Simulation summary

According to r2SCAN, vacancy-mediated F diffusion on the O sublattice in theta-Al2O3 (path: the lowest for long-range travel along one line, charge +1) (remark: a doubtful electronic state; not checked against measurements) has a lowest principal value of the saddle's elastic dipole less the ground state's orientation average (positive if it expands the crystal) of -1.6 eV, a middle principal value of the saddle's elastic dipole less the ground state's orientation average (positive if it expands the crystal) of 4.7 eV and a highest principal value of the saddle's elastic dipole less the ground state's orientation average (positive if it expands the crystal) of 9.5 eV. According to HSE06, monoclinic HfO2 (P21/c) alloyed with Al and V at 6.25% and 6.25% of the metal sites, respectively (no applied stress, one SQS realization with cell contents Hf28Al2V2O64) (remark: not checked against measurements) has a mean optical permittivity of 4.35. At the r2SCAN-D4//ωB97X-D3(BJ) level, the gas-phase ion-pair formation e⁻ + PCl2(OtBu) → PCl2⁻ + OtBu⁺ (rearranged) + e⁻ (remark: not checked against measurements) shows a thermochemical threshold energy at 0 K of 7.93 eV. At the LDA level, wurtzite AlN with Sc on 20.8% of the cation sites (stress-free, one quasi-random Al38Sc10N48 cell, single domain) shows an elastic constant C11 of 336 GPa, an elastic constant C12 of 152 GPa, an elastic constant C13 of 133 GPa, an elastic constant C33 of 255 GPa and an elastic constant C44 of 103 GPa. According to ωB97X-D3(BJ), the product complex of the gas-phase protolysis Co(acac)2 + HCl → Co(acac)Cl + Hacac (quartet; Hacac: acetylacetone (enol), acac: acetylacetonate) has an entropy at 298 K and 1 bar relative to the separated reactants of -122.1 J/(mol K), a total Hirshfeld charge on the first reactant's atoms of 0.22 e and a net spin population on the first reactant's atoms of 2.90. At the harmonic transition-state theory on r2SCAN+rVV10//rev-vdW-DF2 level, the formation of Ti(N(CH3)2)2Cl* and AlClI3* from Ti(N(CH3)2)2Cl2* and AlI3* on the Al termination of Al3Ti(110) (remark: the same calculation in rev-vdW-DF2 missed its lab check on barriers; may include the slab's own magnetism; the program warned about an electronic state; only an estimate, as no saddle converged; further bonds break past the saddle) shows a log10 of the forward rate constant in s⁻¹ (200 °C, per site at unit coverages) of -1.8, a log10 of the forward rate constant in s⁻¹ (300 °C, per site at unit coverages) of 0.9 and a log10 of the forward rate constant in s⁻¹ (400 °C, per site at unit coverages) of 2.8. At the r2SCAN on HSE06 geometries level, interstitial Hf in diamond cubic Si in Fd-3m (charge 0, spin 1, about C3v symmetry, nucleus: Si with 4 Si at 2.33 to 2.48 Å and 1 Hf at 2.82 Å, 2.82 Å from the atom with the most spin, mean of 3 alike) (remark: the ground state is unsure; sensitive to the k-mesh) shows a net spin on the atom (in its Voronoi cell) of 0.071 electrons. At the HSE06 ΔSCF on r2SCAN geometries level, Ti-site Al in anatase TiO2 in I4_1/amd, No. 141 (charge -1, atom: O with 2 Ti at 1.90 Å and 1 Al at 1.92 Å, 1.9 Å from the defect) (remark: such values missed their lab check) shows a core-level O 1s binding-energy shift (relative to the perfect crystal) of -0.17 eV. According to PBEsol ΔSCF on r2SCAN+rVV10 geometries, a P atom (in HP; bonded to H, and to 4 W of the surface) of reacted PH3 (split into HP (on W) and 2 × H (on W)) on adsorbate-free W (110) facet (adsorbed at a surface density of 0.88 × 10¹⁴ per cm²) (remark: not checked against measurements; other products may be lower) has a core-level P 2p3/2 binding-energy shift (relative to P bonded to 3 H in gaseous PH3, after adding the adsorbate-free surface's work function) of -2.78 eV. According to r2SCAN, regular Si–Si pair bond in the near-interface region of Si4O5N2 on Si(001) (layer: amorphous Si4O5N2, distance from interface 2: 0.1 Å, bonded atoms: 1 N + 3 Si) (remark: one site in one model; shallow levels aren't counted; a lower state of another sort isn't counted) has a stable charge across the gap of Si of 0.00 e. According to r2SCAN+rVV10, the reaction OH* + BuCCH → C6H9* + H2O (BuCCH = 1-hexyne) on methyl-terminated amorphous SiO2 with residual OH (2.8 Si-CH3 and 1.4 OH per nm²), a model of SiOCH (1.45 nm² periodic slab model) (remark: not checked against measurements; one patch of a glass that a learned potential made; the slab may have a lower form) has a reaction energy (from the separated reactants to the adsorbed products) of 0.07 eV, a reaction energy (from the separated reactants to the separated products) of 0.32 eV and a desorption energy of the gaseous product of 0.25 eV. At the scalar-relativistic PBE0 level, an isolated pair of neutral As and Bi atoms (lowest electronic state found, head-on collision, by centre-of-mass energy) (remark: not checked against measurements; lacks spin-orbit coupling, which matters here) shows a distance of closest approach (at 1 eV) of 1.911 Å, a distance of closest approach (at 3 eV) of 1.840 Å, a distance of closest approach (at 10 eV) of 1.681 Å, a distance of closest approach (at 30 eV) of 1.467 Å and a distance of closest approach (at 100 eV) of 1.192 Å. At the LDA level, polar orthorhombic (space group No. 29) Hf0.5Zr0.5O2 co-substituted with La (6.25% of cation sites) and Sc (6.25% of cation sites) plus compensating O-site vacancies (3.12% of O sites) (fully relaxed, one Hf14Zr14La2Sc2O62 SQS, lowest unconstrained polarization switching pathway found for 32 f.u.) (remark: not checked against measurements; the polar phase is strongly distorted) shows a switching barrier of 84.5 meV per formula unit. At the ωB97X-D3(BJ) level, the gas-phase abstraction reaction of SiH2Cl2 with CH3 to give SiH2Cl and CH3Cl shows a reaction entropy at 298 K and 1 bar of 14.1 J/(mol K) and a zero-point contribution to the reaction enthalpy of 11.3 kJ/mol. At the LAK level, N on O's site in a stack of monoclinic HfO2(010) between W(110) electrodes (9.8 Å from the electrode's outer plane at interface 1, in the monoclinic HfO2, at a site bonded to 3 Hf, 9.4×10¹³ per cm²) (remark: one site in one model) shows a charge state at the electrode's Fermi level of -1 e, a number of Bader electrons that the electrode gains from the defect of -0.28 and a Bader charge of the N atom of -1.72 e. According to r2SCAN ΔSCF on r2SCAN+rVV10 geometries, a C atom (in C5H5; bonded to H and 2 C, and to Ir of the surface; one of 5 alike) of the adsorbed product of the step RuCp2 → Ru(C5H5)* + C5H5* on Ir(111), with a quarter layer of O in fcc hollows (2×2) (coverage 0.98 per nm²) (remark: not checked against measurements; the product may have lower forms) has a core-level C 1s binding-energy shift (relative to C bonded to H, 2 C and Ru in gaseous RuCp2, after adding the adsorbate-free surface's work function) of -0.29 eV, an initial-state part of the C 1s shift (relative to C bonded to H, 2 C and Ru in gaseous RuCp2, after adding the adsorbate-free surface's work function) of 2.18 eV and a final-state (screening) part of the C 1s shift (relative to C bonded to H, 2 C and Ru in gaseous RuCp2, after adding the adsorbate-free surface's work function) of -2.47 eV. According to HSE06 ΔSCF, a Si atom (bonded to 4 O at 1.53 to 1.70 Å; 1.5 Å from the defect's centre; 4.0 Å into the amorphous SiO2 from the interface) at an O dangling bond (backed by one Si) (charge -1; 5.5 Å into the amorphous SiO2 from the interface) in a stack of SiO2 on Si(001) under 1.5% biaxial tension (remark: atoms' shifts narrowly missed their lab check; one small model of the interface; the frozen core made Si's shifts 12% too large in test molecules) has a core-level Si 2p binding-energy shift (relative to the same atom without the defect) of -2.69 eV. At the optB88-vdW//rev-vdW-DF2 level, the reaction Ta(NH)F2* → Ta(NH)F* + F* on N-terminated ε-TaN(10-11) (remark: the same calculation in rev-vdW-DF2 missed its lab check; an earlier saddle may be higher) shows an activation barrier from the adsorbed reactant of 0.66 eV. According to HSE06+rVV10 on r2SCAN+rVV10 geometries, single Mg atom on freestanding 1H-WSe2 monolayer with one Se vacancy in the top Se layer (relaxed adsorption geometry, approach from above, periodic sheet of 80 atoms) has a highest filled level relative to the vacuum (on the atom's side) of -4.96 eV and a lowest empty level relative to the vacuum (on the atom's side) of -3.69 eV. According to PBEsol, Al in Fm-3m (under a constant hydrostatic tension of 2 GPa, in tension along [111], other stresses relaxed, stress and strain counted from the hydrostatic state) has a true tensile stress (at 15% tensile strain) of 8.16 GPa. At the LC-ωPBE-D3(BJ)/SMD//B3LYP-D4 level, the aqueous cleavage of the Ge-Ge bond of Ge(GeH3)(OH)2-GeH3 (a cluster model of germanium) by two HF (3 more waters included explicitly, 1 mol dm⁻³ etchant with its components already associated, proceeds associatively) (remark: this method missed its lab check; a lower path may exist; ωB97M-V's barriers for Ge and SiGe are far above those from measured etch rates) shows a Gibbs energy barrier at 25 °C (largest rise from the reactants or any minimum reached first) of 163.9 kJ/mol and a log10 of the Eyring rate per bond in s⁻¹ (25 °C, 1 mol/L of preassociated etchant) of -15.9. According to HSE06 on r2SCAN geometries, a Ga atom (bonded to 5 O; 3.85 Å from the defect) at interstitial H (charge +1; as a hydroxyl; nearest metals Zn at 2.4 Å, Zn at 2.5 Å, Zn at 2.5 Å, Zn at 2.6 Å and Ga at 2.8 Å) in amorphous mixed oxide of indium, gallium and zinc in the atomic proportions 1:3:6 (remark: such values missed their lab check; a learned potential made the glass; the sign means little, as η is near 1) has a quadrupole coupling C_Q of ⁷¹Ga of -19.2 MHz. According to PBEsol on HSE06 geometries, C on O's site in wurtzite ZnO in P63mc (charge -1, spin 1/2, about C1 symmetry, nucleus: Zn with 1 C at 1.96 Å and 3 O at 1.98 to 2.03 Å, 1.96 Å from the atom with the most spin) (remark: the isotropic part lacks core polarization) has an isotropic ⁶⁷Zn hyperfine coupling a of 73.8 MHz and an axial ⁶⁷Zn hyperfine coupling b (A∥ = a + 2b) of 8.39 MHz. At the r2SCAN+rVV10//rev-vdW-DF2 level, the reaction SiH2Cl* → SiHCl* + H* on Si-terminated MnP-type RhSi(011) (axes b < a < c) (remark: not checked against measurements) shows a reaction energy (each species adsorbed separately) of -0.10 eV.